First-principles data

B(SH)⁺ + SH + 2e⁻ channel in electron ionization of gas-phase B(SH)2 / B2GP-PLYP-D3(BJ)//ωB97X-D3(BJ) (remark: not checked against measurements) / 0 K thermochemical threshold energy 12.47 eV
the gas-phase dissociative electron attachment e⁻ + Zr(NH2)(NMe2)2 → Zr(NH2)(NMe2) + NMe2⁻ / B2GP-PLYP-D3(BJ)//ωB97X-D3(BJ) (remark: not checked against measurements; a ground state's spin is unsure) / 0 K thermochemical threshold energy 3.65 eV
gas-phase dissociative electron attachment e⁻ + InH2(NHtBu) → InH(NHtBu)⁻ + H / r²SCAN-D4//ωB97X-D3(BJ) (remark: not checked against measurements) / 0 K thermochemical threshold energy 1.38 eV
the gas-phase dissociative electron attachment e⁻ + SiCl3(NEtMe) → SiCl2(NEtMe)⁻ + Cl / ωB97M-V//ωB97X-D3(BJ) (remark: not checked against measurements) / 0 K thermochemical threshold energy 2.42 eV
dissociative electron capture by gaseous GeFI2 to give GeFI + I⁻ / ωB97M-V//ωB97X-D3(BJ) (remark: not checked against measurements) / 0 K thermochemical threshold energy -2.21 eV
gas-phase dissociative ionization e⁻ + BF3(NHMe2) → BF3 + HNMe2⁺ + 2 e⁻ / PBE0-D3(BJ)//ωB97X-D3(BJ) (remark: not checked against measurements) / 0 K thermochemical threshold energy 9.22 eV
gas-phase dissociative electron attachment e⁻ + ZnMe(GeH3) → Zn(GeH3)⁻ + CH3 / B2GP-PLYP-D3(BJ)//ωB97X-D3(BJ) (remark: not checked against measurements) / 0 K thermochemical threshold energy 1.50 eV
gas-phase dissociative electron attachment e⁻ + 1-C4F8 → CF3CF2CFCF⁻ + F, parent molecule: octafluoro-1-butene / r²SCAN-D4//ωB97X-D3(BJ) (remark: not checked against measurements) / 0 K thermochemical threshold energy 2.59 eV
gas-phase dissociative ionization e⁻ + PhPO3H2 → Ph + PO(OH)2⁺ + 2 e⁻, parent molecule: phenylphosphonic acid / B2GP-PLYP-D3(BJ)//ωB97X-D3(BJ) (remark: not checked against measurements) / 0 K thermochemical threshold energy 12.42 eV
SiH3⁻ formation from gaseous Co(SiH3)(CO)4 by electron-induced ion-pair dissociation, leaving Co(CO)4⁺ / B2GP-PLYP-D3(BJ)//ωB97X-D3(BJ) (remark: not checked against measurements; the double hybrid and the other functionals disagree; a ground state's spin is unsure) / 0 K thermochemical threshold energy 10.81 eV
HOBB(OH)2⁺ + OH + 2e⁻ channel in electron ionization of gas-phase B2(OH)4, parent molecule: tetrahydroxydiboron / r²SCAN-D4//ωB97X-D3(BJ) (remark: not checked against measurements; a structure keeps a stray imaginary mode) / 0 K thermochemical threshold energy 12.40 eV
gas-phase dissociative ionization e⁻ + AlMe(OtBu) → AlMe⁺ + OtBu + 2 e⁻ / r²SCAN-D4//ωB97X-D3(BJ) (remark: not checked against measurements) / 0 K thermochemical threshold energy 11.14 eV